Computed values

| formula | space group | functional | remark | magnetization M [μB per atom] |
|---|---|---|---|---|
| chromium niobium telluride (Cr2NbTe6) | P-31m | HSE06 | not the ground state | 0.7 |
| Hf2MoCo6Al3 intermetallic | P4/mmm | BEEF-vdW | - | 0.4 |
| FeHfLiO6Ti | R3 | r2SCAN+rVV10 | - | 0.5 |
| titanium selenide (Ti3Se4) | C2/m | r2SCAN | doubtful | 0.1 |